DFT results

With rev-vdW-DF2, we obtain for a 6-atom In cluster on β-Si$_{3}$N$_{4}$(10$\bar{1}$0) with 4.5 NH$_{2}$ and 4.5 NH per nm² (non-reacted adsorption configuration) (remark: the same calculation in r2SCAN+rVV10 missed its lab check; the flat form may be barely stable, or a saddle; the flat form isn't level) a ΔE(upright or heaped − flat-lying) of -1.03 eV.
Calculations on a 5-atom Ni cluster on bare TiC(100) (unreacted with the surface) with RPBE (remark: the same calculation in r2SCAN+rVV10 missed its lab check) yield a ΔE(upright or heaped − flat-lying) of -0.40 eV.
With rev-vdW-DF2, we obtain for Fe_4/GaN(10$\bar{1}$0) (clean surface) (non-reacted adsorption configuration) (remark: the same calculation in r2SCAN+rVV10 missed its lab check; rests on an intact structure that is metastable against reacting with the surface; the flat form isn't level) a ΔE(upright or heaped − flat-lying) of 0.07 eV.
Calculations on a 6-atom antimony cluster supported on monolayer PtSe$_{2}$ in the 1T phase (non-reacted adsorption configuration) with HSE06+D3(BJ)//r2SCAN+rVV10 (remark: the same calculation in r2SCAN+rVV10 missed its lab check; the flat form isn't level) yield a ΔE(upright or heaped − flat-lying) of -1.67 eV.
Calculations on a cluster of 5 nickel atoms on hydroxylated monoclinic HfO$_{2}$($\bar{1}$11) with 2.3 terminal OH per nm² and 2.3 bridging OH per nm² (non-reacted adsorption configuration) with rev-vdW-DF2 (remark: the same calculation in r2SCAN+rVV10 missed its lab check) yield a ΔE(upright or heaped − flat-lying) of -0.42 eV.
With r2SCAN+rVV10, we obtain for Sb_3/RuO$_{2}$(110) (clean surface) (non-reacted adsorption configuration) (remark: this method missed its lab check; the slab's magnetism may be an artefact) a ΔE(upright or heaped − flat-lying) of 1.25 eV.
With RPBE, we obtain for a 4-atom Cu cluster on bare IrO2(110) (unreacted with the surface) (remark: the same calculation in r2SCAN+rVV10 missed its lab check; may include a change of the surface itself; the thin slab distorts) a ΔE(upright or heaped − flat-lying) of 0.84 eV.
Calculations on a cluster of 2 zinc atoms on the ruthenium (0001) surface with a quarter monolayer of oxygen ordered (2×2) in hcp hollow sites (non-reacted adsorption configuration) with RPBE (remark: the same calculation in r2SCAN+rVV10 missed its lab check) yield a ΔE(upright or heaped − flat-lying) of 0.41 eV.
Calculations on a 2-atom Cu cluster on θ-TaN(0001), with a full layer of NH in the places of the next N (unreacted with the surface) with RPBE (remark: the same calculation in r2SCAN+rVV10 missed its lab check; an idealized termination) yield a ΔE(upright or heaped − flat-lying) of -0.68 eV.
Calculations on a 3-atom Sn cluster on Pt(111) (unreacted with the surface) with RPBE (remark: the same calculation in r2SCAN+rVV10 missed its lab check) yield a ΔE(upright or heaped − flat-lying) of 2.46 eV.
Calculations on a 4-atom Sb cluster on Rh(111) (unreacted with the surface) with DFT (PBEsol) (remark: the same calculation in r2SCAN+rVV10 missed its lab check) yield a ΔE(upright or heaped − flat-lying) of 3.12 eV.
With RPA@PBEsol//r2SCAN+rVV10, we obtain for a 4-atom Sn cluster on monolayer h-BN (unreacted with the surface) (remark: not checked against measurements; its convergence wasn't tested) a ΔE(upright or heaped − flat-lying) of 0.28 eV.
Calculations on Sb_3 on clean rutile TiO$_{2}$(110) (non-reacted adsorption configuration) with DFT (PBEsol) (remark: the same calculation in r2SCAN+rVV10 missed its lab check; depends on the slab's thickness) yield a ΔE(upright or heaped − flat-lying) of 1.03 eV.
With DFT (PBEsol), we obtain for a 4-atom W cluster on α-cristobalite SiO2(101) with 2.4 OSiMe3 and 2.4 OH per nm² (unreacted with the surface) (remark: the same calculation in r2SCAN+rVV10 missed its lab check; may include a change of the surface itself; an atom lies within the surface; rests on an intact structure that is metastable against reacting with the surface; the flat form isn't level) a ΔE(upright or heaped − flat-lying) of -0.34 eV.
With rev-vdW-DF2, we obtain for a 2-atom Sb cluster on bare GaAs(110) (unreacted with the surface) (remark: the same calculation in r2SCAN+rVV10 missed its lab check) a ΔE(upright or heaped − flat-lying) of 0.94 eV.
With DFT (PBEsol), we obtain for a cluster of 6 silver atoms on the molybdenum (110) surface with half a monolayer of oxygen ordered (2×1) in threefold hollow sites (non-reacted adsorption configuration) (remark: the same calculation in r2SCAN+rVV10 missed its lab check; a larger cell may hold a lower, longer shape; the flat form isn't level) a ΔE(upright or heaped − flat-lying) of -0.04 eV.
Calculations on Fe5 cluster on Ta(110) (non-reacted adsorption configuration) with r2SCAN+rVV10 (remark: this method missed its lab check) yield a ΔE(upright or heaped − flat-lying) of 1.17 eV.
Calculations on a 5-atom Zn cluster on bare β-Mo2N(001) (unreacted with the surface) with RPBE (remark: the same calculation in r2SCAN+rVV10 missed its lab check) yield a ΔE(upright or heaped − flat-lying) of 1.15 eV.
Calculations on a 3-atom Mg cluster on bare AlN(10-10) (unreacted with the surface) with rev-vdW-DF2 (remark: the same calculation in r2SCAN+rVV10 missed its lab check) yield a ΔE(upright or heaped − flat-lying) of 0.19 eV.
Calculations on In6 cluster on Ir(111) (non-reacted adsorption configuration) with DFT (PBEsol) (remark: the same calculation in r2SCAN+rVV10 missed its lab check; a larger cell may hold a lower, longer shape) yield a ΔE(upright or heaped − flat-lying) of 1.04 eV.
With r2SCAN+rVV10, we obtain for a cluster of 6 tin atoms on the bare (001) face of C54 TiSi$_{2}$ (non-reacted adsorption configuration) (remark: this method missed its lab check; the thin slab distorts; the surface is metastable, as it has a lower form) a ΔE(upright or heaped − flat-lying) of 1.09 eV.
With RPBE, we obtain for Ag_5/RuAl(110) (clean surface) (non-reacted adsorption configuration) (remark: the same calculation in r2SCAN+rVV10 missed its lab check) a ΔE(upright or heaped − flat-lying) of 0.37 eV.
Calculations on a 4-atom Re cluster on monolayer MoS2 (unreacted with the surface) with r2SCAN+rVV10 (remark: this method missed its lab check; rests on an intact structure that is metastable against reacting with the surface) yield a ΔE(upright or heaped − flat-lying) of -1.60 eV.
Calculations on a 6-atom Sn nanocluster on the (0001) face of 4H-SiC, with one hydrogen atom bound to each outermost silicon atom (non-reacted adsorption configuration) with HSE06+D3(BJ)//r2SCAN+rVV10 (remark: the same calculation in r2SCAN+rVV10 missed its lab check) yield a ΔE(upright or heaped − flat-lying) of -1.29 eV.
With rev-vdW-DF2, we obtain for Zn_5 on H-terminated Si(100)-(2×1), one H per dimer atom (non-reacted adsorption configuration) (remark: the same calculation in r2SCAN+rVV10 missed its lab check; another search's cluster is lower in this method) a ΔE(upright or heaped − flat-lying) of -0.44 eV.
Calculations on Re5 cluster on Cu(100) (non-reacted adsorption configuration) with DFT (PBEsol) (remark: the same calculation in r2SCAN+rVV10 missed its lab check) yield a ΔE(upright or heaped − flat-lying) of -1.05 eV.
With r2SCAN+rVV10, we obtain for Fe6 cluster on Co(0001) (non-reacted adsorption configuration) (remark: this method missed its lab check) a ΔE(upright or heaped − flat-lying) of 0.22 eV.
With r2SCAN+rVV10, we obtain for a 6-atom W cluster on graphene (unreacted with the surface) (remark: this method missed its lab check) a ΔE(upright or heaped − flat-lying) of -3.81 eV.
With RPBE, we obtain for a 4-atom Nb cluster on TiN(111) capped by 1 ML O occupying the N sites of the following layer (non-reacted adsorption configuration) (remark: the same calculation in r2SCAN+rVV10 missed its lab check; rests on an intact structure that is metastable against reacting with the surface; an idealized termination; the flat form isn't level) a ΔE(upright or heaped − flat-lying) of -1.18 eV.
With DFT (PBEsol), we obtain for a 4-atom bismuth cluster supported on monolayer SnS$_{2}$ in the 1T phase (non-reacted adsorption configuration) (remark: the same calculation in r2SCAN+rVV10 missed its lab check) a ΔE(upright or heaped − flat-lying) of -1.10 eV.
Calculations on Ru_5 cluster on 1L-MoTe$_{2}$ (non-reacted adsorption configuration) with r2SCAN+rVV10 (remark: this method missed its lab check; rests on an intact structure that is metastable against reacting with the surface; the flat form isn't level) yield a ΔE(upright or heaped − flat-lying) of -0.99 eV.
With r2SCAN+rVV10, we obtain for a 4-atom Pd cluster on Ag(111) (unreacted with the surface) (remark: this method missed its lab check; rests on an intact structure that is metastable against reacting with the surface) a ΔE(upright or heaped − flat-lying) of 1.14 eV.